DFT results

| Compound | Symmetry | Method | Density of states at the Fermi level [per eV per atom] |
|---|---|---|---|
| Ba₈RhPt₂Zn | P2/m | r2SCAN | 0.53 |